Li2TaSbO6 (No. 146), neutral missing Sb atom, 40-atom supercell, referenced to the pure elements; LDA (remark: doubtful); formation energy: 14.30 eV